DFT results

r²SCAN gives NaIrS2(0001) (P-3m1, trigonal) a surface energy of 0.71 J/m2.